Simulation summary

With DFT (r2SCAN), we obtain for monoclinic CsTlCO3 (space group C2/m, no. 12) a field gradient Vzz (C) of 2.94 ×10²¹ V/m² and a field gradient's asymmetry (C) of 0.26.
Calculations on monoclinic barium diselenide (space group Cm, no. 8) with r2SCAN+rVV10 yield an energy above hull of 145 meV/atom, a cohesive energy of 4.04 eV/atom and a density of 4.58 g/cm³. In the lab, BaSe2 (ThC2 type, C2/c) shows a density of 4.94 g/cm³ (X-ray diffraction).
Calculations on cubic U4Re7Si6 (space group Im-3m, no. 229) with DFT (r2SCAN) yield a states at the Fermi level per eV per atom of its element (U 6d) of 0.24, a states at the Fermi level per eV per atom of its element (U 5f) of 1.31, a states at the Fermi level per eV per atom of its element (Re 5d) of 0.19 and a states at the Fermi level per eV per atom of its element (Si 3p) of 0.11.
Calculations on monoclinic Fe3PtAs8 (space group P2/m, no. 10) with DFT (r2SCAN) yield a nearest neighbours (Fe–As) of 2.32 Å and a nearest neighbours (Pt–As) of 2.50 Å.